rhombohedral Ga7Bi3As2Sb2 (R3m, no. 160) / MS-PBEl / electronic density of states near the Fermi level (within about 0.4 eV) 0.089 states/eV per atom
trigonal Hf3Zr2WN6 (P3m1, no. 156) / DFT-LDA / electronic density of states near the Fermi level (within about 0.4 eV) 0.374 states/eV per atom
tetragonal Sc6CuAuAl4 (I4/mmm, no. 139) / optB88-vdW / electronic density of states near the Fermi level (within about 0.4 eV) 0.735 states/eV per atom
monoclinic Mn3IrRhTe8 (Cm, no. 8), pressure: 4 GPa / r²SCAN (remark: doubtful: it relaxed to a cell whose proportions differ from the given one's by over 8%) / electronic density of states near the Fermi level (within about 0.4 eV) 0.381 states/eV per atom / near-EF spin polarization 42.58 % / largest atomic spin magnetic moment 4.314 Bohr magnetons
hexagonal Nb2IrAl3 (P6_3/mmc, no. 194) / rev-vdW-DF2 / electronic density of states near the Fermi level (within about 0.4 eV) 0.540 states/eV per atom
orthorhombic Ti2Nb2RuAl7 (Imm2, no. 44) / GGA-PBEsol / electronic density of states near the Fermi level (within about 0.4 eV) 0.578 states/eV per atom
cubic YGa3 (Pm-3m, no. 221) / r2SCAN+SOC / electronic density of states near the Fermi level (within about 0.4 eV) 0.370 states/eV per atom
W5Mo7 (P2/m), +2% biaxial strain in the (001) plane, other dimensions held / DFT-LDA (remark: doubtful) / electronic density of states near the Fermi level (within about 0.4 eV) 0.596 states/eV per atom
Y3Sc2SiTe5 (C2/m), -1.6% biaxial strain in the (010) plane / GGA-PBEsol / electronic density of states near the Fermi level (within about 0.4 eV) 0.276 states/eV per atom / strain energy Es 6.628 meV/atom / mean in-plane normal stress in the tension-positive convention -2.463 GPa
tetragonal MnFeNi6 (P4/mmm, no. 123) / GGA-PBEsol / electronic density of states near the Fermi level (within about 0.4 eV) 0.926 states/eV per atom / near-EF spin polarization -16.17 % / largest atomic spin magnetic moment 3.182 Bohr magnetons
orthorhombic Be8ZrTa3 (Fmmm, no. 69) / GGA-PBEsol / electronic density of states near the Fermi level (within about 0.4 eV) 0.374 states/eV per atom / GH 136.3 GPa / Young's modulus (Voigt–Reuss–Hill average) 320.0 GPa / Poisson's ratio (Voigt–Reuss–Hill average) 0.173 / polycrystalline longitudinal elastic wave velocity vl 6.422 km s⁻¹ / shear sound speed (polycrystalline) 4.037 km s⁻¹
orthorhombic Ta5Mo3N8 (Amm2, no. 38) / r2SCAN+SOC / electronic density of states near the Fermi level (within about 0.4 eV) 0.395 states/eV per atom
orthorhombic W2ZrPd4Ge2Si2 (Immm, no. 71) / r²SCAN / electronic density of states near the Fermi level (within about 0.4 eV) 0.543 states/eV per atom
NiO (Fm-3m), spins alternating (001) planes / GGA-PBEsol / electronic density of states near the Fermi level (within about 0.4 eV) 0.956 states/eV per atom / largest atomic spin magnetic moment 0.000 Bohr magnetons / relative energy E_rel (FM-initialized state taken as zero) 11.54 meV per Ni atom; vs expt.: NiO (rock salt, Fm-3m): ordered moment 2 μB (for Ni)
orthorhombic HfPd (Pmma, no. 51), in the TiPd lattice / r²SCAN / electronic density of states near the Fermi level (within about 0.4 eV) 0.678 states/eV per atom
trigonal Ti6O (P-31c, no. 163) / HSE / electronic density of states near the Fermi level (within about 0.4 eV) 0.443 states/eV per atom
trigonal HfNbSnS6 (P-31m, no. 162) / rev-vdW-DF2 / electronic density of states near the Fermi level (within about 0.4 eV) 0.360 states/eV per atom / energy relative to the P312 ordering 15.13 meV/atom
Zr8Zn4InGa3 (Immm), -3% biaxial strain in the (010) plane / r²SCAN / electronic density of states near the Fermi level (within about 0.4 eV) 0.670 states/eV per atom / strain energy Es 13.64 meV/atom / mean in-plane normal stress in the tension-positive convention -3.818 GPa
BaMn2As2O (P4/mmm), spins up-up-down / GGA-PBEsol / electronic density of states near the Fermi level (within about 0.4 eV) 0.599 states/eV per atom / near-EF spin polarization -9.86 % / largest atomic spin magnetic moment 3.072 Bohr magnetons / energy relative to the ferromagnetically initialized state 9.973 meV per Mn atom
orthorhombic ZrMo3S8 (Imm2, no. 44), ε_biax = -1% in the (010) plane / rev-vdW-DF2 (remark: doubtful: the average over energy may be far from the value at the Fermi level itself, and can even change the other way) / electronic density of states near the Fermi level (within about 0.4 eV) 0.308 states/eV per atom
tetragonal MoWSi4 (P4/nmm, no. 129), ε_biax = +1% in the (001) plane / GGA-PBEsol / electronic density of states near the Fermi level (within about 0.4 eV) 0.114 states/eV per atom / strain energy Es 4.096 meV/atom / mean in-plane normal stress in the tension-positive convention 5.006 GPa
orthorhombic Ni2MnFe (Pmm2, no. 25) / vdW-DF-cx / electronic density of states near the Fermi level (within about 0.4 eV) 1.246 states/eV per atom / near-EF spin polarization 19.18 % / largest atomic spin magnetic moment 2.525 Bohr magnetons
orthorhombic Sc4SbS2 (Cmcm, no. 63), ε_biax = -1.5% in the (001) plane / HISS / electronic density of states near the Fermi level (within about 0.4 eV) 0.372 states/eV per atom / strain energy Es 4.485 meV/atom / mean in-plane normal stress in the tension-positive convention -2.460 GPa
trigonal VHf3S4Te4 (P3m1, no. 156) / mBEEF (remark: doubtful: the cell's symmetry or starting geometry may have kept it from a lower structure) / electronic density of states near the Fermi level (within about 0.4 eV) 0.309 states/eV per atom / near-EF spin polarization 34.16 % / largest atomic spin magnetic moment 1.750 Bohr magnetons